Computed values

When the (211) face of Zr₃P (P4₂/n, tetragonal) is calculated with r2SCAN meta-GGA, the E_surf is 1.87 J/m^2.
We ran r2SCAN meta-GGA on the (210) face of antiperovskite Mg₃PN and found that its E_surf is 1.42 J/m^2.
We ran r2SCAN meta-GGA on the (010) face of V₅B₆ (Cmmm, orthorhombic) and found that its E_surf is 3.94 J/m^2.
We ran r2SCAN meta-GGA on the (100) face of Pd₄P (Cmmm, orthorhombic) and found that its E_surf is 1.41 J/m^2.
When the (310) face of Y₂InGe₂ (P4/mbm, tetragonal) is calculated with r2SCAN meta-GGA, the E_surf is 0.88 J/m^2.
We ran r2SCAN meta-GGA on the (114) face of Zr₃ReOsSi₂ (I4₁md, tetragonal) and found that its E_surf is 1.70 J/m^2.
When the (110) face of ZnGa₂GeP₄ (P-42m, tetragonal) is calculated with r2SCAN meta-GGA, the E_surf is 0.89 J/m^2.
We ran r2SCAN meta-GGA on the (10-17) surface of NbW9 (R-3m) and found that its E_surf is 3.66 J/m^2.
We ran r2SCAN meta-GGA on the (021) face of Hf₃P (Cmcm, orthorhombic) and found that its E_surf is 2.08 J/m^2.
We ran DFT (PBEsol) on the (0001) face of TaWCo₆ (P-6m2, hexagonal) (without spin polarization) and found that its E_surf is 3.19 J/m^2.
We ran r2SCAN meta-GGA on the (001) face of Ti₈Ga₄N (Pmmm, orthorhombic) and found that its E_surf is 1.39 J/m^2.
When the (111) face of ThNi₂RuBe₂ (Cmmm, orthorhombic) (without spin polarization) is calculated with r2SCAN meta-GGA, the E_surf is 2.15 J/m^2.
We ran r2SCAN meta-GGA on the (101) face of MgZnBe₆O₈ (I-4m2, tetragonal) (remark: may be polar) and found that its E_surf is 2.00 J/m^2.
We ran r2SCAN meta-GGA on the (211) face of MnFeCoPt (F-43m, cubic) and found that its E_surf is 2.23 J/m^2.
We ran r2SCAN meta-GGA on the (130) face of Lu₂HfTi₃Ga₃N₃ (Cm, monoclinic) and found that its E_surf is 1.67 J/m^2.
When the (001) surface of TmNi2RuBe2 (Cmmm) (no spin) is calculated with r2SCAN meta-GGA, the E_surf is 2.33 J/m^2.